Sc3AgIn2 intermetallic [P-3m1], (10-10) facet, film thickness 8.5 Å / HSE06 hybrid DFT / calculated E_g 0.00 eV
GaAlNP [Pmn21], neutral N interstitial, 32-atom cell / HSE06 hybrid DFT / calculated largest E_g near the Fermi energy 0.640 eV / calculated electronic gap between occupied and empty levels 0.640 eV